Computed values

CsNa<sub>3</sub>P<sub>4</sub>O<sub>12</sub>·4H<sub>2</sub>O [Imm2] by r²SCAN with spin–orbit coupling → valence-band spin-splitting energy 0.00 meV, energy separation of the spin-split conduction bands 0.00 meV
Hf<sub>2</sub>ZrCoIr<sub>2</sub>Al<sub>3</sub> [Amm2] by r²SCAN → number of electrons in occupied 5d states per Ir atom 8.0, Ir 5d-band center vs. E<sub>F</sub> (occupied states) -3.36 eV, number of electrons in occupied 3p states per Al atom 2.3, Al 3p-band center vs. E<sub>F</sub> (occupied states) -3.17 eV